Simulation summary

WF6 adsorbed on hydroxylated α-Al2O3(0001), with 15.3 bridging OH per nm², coverage 0.73 per nm², intact
functional: RPA@PBEsol//r²SCAN+rVV10
remark: not checked against measurements; a bond of the surface opens
binding energy to the surface (negative if bound): -0.50 eV

Cl⁻ production by DEA to gas-phase PO₂Cl with PO₂ as the neutral fragment
functional: r²SCAN-D4//ωB97X-D3(BJ)
remark: not checked against measurements
0 K thermochemical limit for the reaction: -0.14 eV

monoclinic gallium oxide, N_{O}, charge 0, spin 1/2, on the O site with 3 Ga at a mean 1.87 Å, about Cs symmetry, nucleus: Ga with 5 O at 1.95 to 2.11 Å and 1 N at 1.96 Å, 1.96 Å from the atom with the most spin
functional: HSE06 hybrid DFT
nuclear quadrupole coupling constant (NQCC) of gallium-69: -23.4 MHz
ηQ: 0.81
atomic spin population (Voronoi partitioning): -0.004 electrons
Ns↑ − Ns↓ in the atom's PAW sphere: -0.006 electrons
l = 1 component of the spin population in the atom's PAW sphere: -0.008 electrons
d contribution to the site's PAW-sphere spin magnetisation: 0.004 electrons

Zn/Ti co-substituted wurtzite GaN with cation-site fractions of 16.7% Zn and 16.7% Ti, (0001) film at +2% biaxial strain, one quasi-random Ga32Zn8Ti8N48 cell
functional: DFT-LDA
remark: not checked against measurements
cell length a: 3.244 Å
c: 5.064 Å

2H-MoSe₂ (space group P63/mmc) doped with 2.0×10²¹ cm⁻³ bromine occupying 6.25% of the selenium sites, bulk layered crystal, periodic array of neutral dopants, at the undoped r2SCAN+rVV10 lattice, site symmetry 3m
functional: r²SCAN+rVV10
remark: not checked against measurements
average first-shell distance around bromine: 2.640 Å
Br off-center displacement: 0.11 Å
mean NN distance dNN of the replaced atom (undoped host): 2.530 Å

gaseous Hf(NH3), name: amminehafnium
functional: ωB97M-V without VV10//ωB97X-D3(BJ)
remark: not checked against measurements
mean static electronic polarisability: 20.2 Å3

zinc blende GaN doped with 25% B on the cation sites, stress-free, one quasi-random Ga36B12N48 cell
functional: HSE06 on r²SCAN+rVV10 geometries
remark: not checked against measurements
total energy difference with respect to the wurtzite phase: 18.9 meV per formula unit

phosphorus replacing one molybdenum atom 4.6 Å below the tetragonal MoSi₂(110) surface terminated by molybdenum and silicon, P relaxes off the site
functional: rev-vdW-DF2
remark: this method missed its lab check on pure metals
ΔE for host + PH₃(g) → host with P in place of one Mo + 3/2 H₂(g) + Mo(s): 4.15 eV

amorphous SiO₂ surface with an OH density of 4.1 nm⁻², methoxo(methyl)bis(methylcyclopentadienyl)hafnium adsorbed, 1.45 nm² cell
functional: transition-state theory on HSE06-D3(BJ)//r²SCAN+rVV10
remark: not checked against measurements; one patch of a glass that a learned potential made; the reference surface relaxed to a lower form; the slab has a lower form
Arrhenius activation energy of molecular desorption at 250 °C: 1.61 eV
common logarithm of k_des in s⁻¹ for the molecularly adsorbed species leaving intact at 150 °C: 0.8
common logarithm of k_des in s⁻¹ for the molecularly adsorbed species leaving intact at 250 °C: 4.5
common logarithm of k_des in s⁻¹ for the molecularly adsorbed species leaving intact at 350 °C: 6.9
common logarithm of k_des in s⁻¹ for the molecularly adsorbed species leaving intact at 450 °C: 8.7

amorphous InGaZnO4 of low density (5.53 g/cm³), O atom (bonded to 1 Ga and 3 Zn; 2.74 Å from the defect) at interstitial H (charge -1; as H on metal; nearest metals Zn at 1.7 Å, In at 1.9 Å, Ga at 3.1 Å, Ga at 3.4 Å and Zn at 3.4 Å)
functional: HSE06 on r²SCAN geometries
remark: such values missed their lab check; a learned potential made the glass; usually not the lowest form at this charge
¹⁷O quadrupole coupling C_Q (eQV_zz/h): -2.38 MHz

O vacancy close to the o-Hf₀.₅Zr₀.₅O₂(100)/a-SiO₂ heterointerface, 4.5 Å into the orthorhombic Hf0.5Zr0.5O2 from interface 1, at a site bonded to 2 Hf + 1 Zr
functional: HSE06 hybrid DFT
remark: one site in one model; this method missed its lab check
(+1/0) charge transition level above the a-SiO₂ VBM: 4.83 eV
(+1/0) charge transition level below the CBM of amorphous SiO₂: 2.65 eV

bond-breaking step CO₂* → CO* + O* on oxygen-precovered molybdenum (110), 6.2 O nm⁻², 1.12 nm² cell
functional: optB88-vdW//rev-vdW-DF2
remark: not checked against measurements
ΔE_rxn (species adsorbed separately): -1.55 eV

the reactant complex of the gas-phase oxidative addition Ru(cymene) + HI → RuH(cymene)I, triplet; cymene: p-cymene
functional: ωB97M-V//ωB97X-D3(BJ) (ωB97X-V for some structures)
remark: not checked against measurements
ΔH_298 with respect to the isolated reactants: -74.3 kJ mol⁻¹

Ca/V co-doped zinc-blende AlN (25% Ca and 12.5% V, as fractions of cation sites), stress-free, one quasi-random Al30Ca12V6N48 cell
functional: r2SCAN meta-GGA
remark: not checked against measurements
cell length a: 4.588 Å

Mg at the Σ5 (210)[001] symmetric tilt grain boundary in fcc Rh, substituting for Rh, 6.19 solute atoms per nm²
functional: r2SCAN meta-GGA
minimum Mg–Rh separation: 2.79 Å
Bader charge qB of the Mg impurity: 1.60 e
extra boundary-normal displacement of the grains compared with the clean boundary (positive = expansion): 0.17 Å

the aqueous cleavage of the Si-O bond of Si(OSiH3)2Cl-OSiH3 (a cluster model of SiO2) by water (helped by H3PO4), 3 further explicit waters, etchant at 1 mol/L, associative path
functional: ωB97M-V/SMD//B3LYP-D4
remark: this method missed its lab check; a structure keeps a stray imaginary mode
electronic energy of formation of the first intermediate (adduct) from the isolated reactants: -30.0 kJ mol⁻¹

Sr-doped rutile TiO₂ with 1 Sr replacing Ti and 1 O vacancy per 8 formula units, lowest arrangement found, stress-free, space group Cm, the ideal rutile cell's axes a ≤ b, single domain at 0 K and fixed strain
functional: r²SCAN+rVV10 with PBEsol's Born charges and ε∞
remark: this method missed its lab check; undoped rutile TiO2 comes out much too soft
secant permittivity along b between ±1 MV/cm: 27.9
field-induced polarization at 1 MV/cm along the b axis, for the stiffer field polarity: 2.35 μC cm⁻²
energy storage density at 1 MV/cm along b, in the stiffer direction: 1.17 J/cm³
field-induced polarization at 1 MV/cm along b in the softer sense: 2.40 μC cm⁻²
dielectric energy density at 1 MV/cm applied in the more easily polarised sense of the b axis: 1.20 J/cm³

cubic Al3 Lu1 (space group Pm3̄m, no. 221)
functional: PBEsol + defect scattering theory
remark: not checked against measurements; this defect holds the excess only below a site fraction of about 2e-05 at 400 °C
Δρ0 per at.% excess Al, Lu-vacancy-compensated, dilute limit: 16.4 uOhm cm

gas-phase reaction Co(iPr-amd)2 → Co(iPr-amd)(CH3) + CH3CH(CH3)NCNCH(CH3)CH3, iPr-amd: N,N'-diisopropylacetamidinate
functional: ωB97M-V//PBE0-D3(BJ)
remark: not checked against measurements
ΔHr(T = 298 K): 242.6 kJ mol⁻¹

reaction Al(CH3)2Cl* → Al(CH3)Cl* + CH3* on Al-terminated θ-CuAl2(001) precovered with 15.7 Al per nm², 1.46 nm² cell
functional: harmonic transition-state theory on rev-vdW-DF2
remark: this method missed its lab check on clean surfaces' barriers; may be too fast, as any rise to the separated fragments isn't counted
base-10 logarithm of the forward reaction rate constant in s⁻¹ at 200 °C: 10.5
base-10 logarithm of the forward reaction rate constant in s⁻¹ at 300 °C: 10.9
base-10 logarithm of the forward reaction rate constant in s⁻¹ at 400 °C: 11.1
log₁₀ of the surface reaction probability per collision from the gas phase at 300 °C: 0.0

the Si vacancy on Pt-terminated I4/mmm Pt2Si(101), ideal cut, lowest-energy termination
functional: r2SCAN meta-GGA
remark: this method missed its lab check on pure metals' adatoms; a lower path may exist; this ideal face wouldn't be stable in equilibrium
Em (∥ [010]): 2.01 eV
diffusion activation energy parallel to [010], including the defect formation energy, for the stoichiometric crystal at 300 °C: 3.85 eV
diffusion barrier Em perpendicular to [010]: 2.21 eV
diffusion activation energy normal to [010], including the defect formation energy, for the stoichiometric crystal at 300 °C: 4.05 eV

hexagonal TaN (tantalum nitride) (space group P6̄2m, no. 189), V_{Ta}⁰, the lowest of the inequivalent Ta sites, removed Ta referred to the pure element
functional: r2SCAN meta-GGA
remark: not checked against measurements
E_f: 3.16 eV

In–N bond cleavage in In(OH)₂(H₂O)-NHIn(OH)₂(H₂O) (a cluster model of InN) by HF₂⁻ in aqueous solution, 3 further explicit waters, etchant at 1 mol/L, a path on which the metal first binds the new group
functional: r²SCAN-D4/SMD//B3LYP-D4
remark: this method missed its lab check; includes the metal's uptake of water; the metal may hold too few waters; forms with a further bridge, which can be much lower, were left out
G(reactant complex) − G(separated reactants) at 25 °C: -51.5 kJ mol⁻¹
free energy of the In–F bond-forming transition state TS1 relative to the isolated reactants at 25 °C: -30.3 kJ mol⁻¹
Gibbs free energy of the first intermediate (bond intact, new non-water ligand on the metal) relative to the separated reactants at 25 °C: -68.7 kJ mol⁻¹
ΔG(separated reactants → transition state 2) for forming the In–F bond at 25 °C: -21.3 kJ mol⁻¹
ΔG(IM2) relative to isolated reactants (bond unbroken, new metal-bound group other than H₂O, T = 25 °C): -76.8 kJ mol⁻¹
Gibbs free energy of TS3 (In-N bond cleavage) relative to the separated reactants at 25 °C: -5.7 kJ mol⁻¹

anatase-structured TiO₂, (112) film at -2% biaxial strain, space group C2/c
functional: r²SCAN+rVV10
remark: not checked against measurements
strain energy with respect to the stress-free structure: 20.2 meV per formula unit
avg. in-plane stress (tensile +, compressive −): -4.9 GPa